Calculated properties

1. substrate-free Hf0.5Zr0.5O2 film with a thickness of 8 cation layers, cut parallel to the (011) plane of the polar Pca21 crystal, polar axis c, Hf and Zr in alternate planes, with 3 HCl taken up on each face per 37 Å² cell: LDA on r²SCAN+rVV10 geometries (remark: not checked against measurements; includes the effect of the field from its faces' net charge; it may have no barrier to the lower form; only metastable) slab energy in excess of the bulk crystal and free HCl at 0 K, divided by the total area of both surfaces -0.365 J/m^2, total energy referenced to the bulk monoclinic (P21/c) crystal and isolated HCl molecules at T = 0 K -63.4 meV per cation
2. substrate-free ZrO2 film with a thickness of 8 cation layers, cut parallel to the (101) plane of the polar Pca21 crystal, polar axis c, with 3 × (O replaced by NH) on each face per 37 Å² cell: one-shot HSE06 on r²SCAN+rVV10 orbitals and geometries (remark: not checked against measurements; includes the effect of the field from its faces' net charge; it may have no barrier to the lower form; only metastable) slab excess energy over the bulk crystal and isolated NH3 and H2O at 0 K, divided by the combined area of both faces 2.912 J/m^2, total energy referenced to the monoclinic (P21/c) bulk crystal and isolated NH3 and H2O at T = 0 K 904.8 meV per cation
3. substrate-free HfO2 film with a thickness of 10 cation layers, cut parallel to the (111) plane of the polar Pca21 crystal, polar axis c, bare: LDA on r²SCAN+rVV10 geometries (remark: not checked against measurements; includes the effect of the field from its faces' net charge) surface excess energy per unit area relative to the parent crystal, averaged over both sides 1.863 J/m^2, ΔE_tot w.r.t. the bulk P21/c phase 309.8 meV per cation